With linear response in PBEsol, we obtain for ThGa₂ intermetallic (I4₁/amd) an electron-phonon coupling constant λ of 0.07.
Calculations on the thorium tin antimonide ThSnSb (P4/nmm) with linear response in PBEsol yield an electron-phonon coupling constant λ of 0.49.
With linear response in PBEsol, we obtain for Ba₂ZnGeSi₂ (Imm2) an electron-phonon coupling constant λ of 0.58.
With linear response in PBEsol, we obtain for ZnAl2 (P-3m1) an electron-phonon coupling constant λ of 0.52.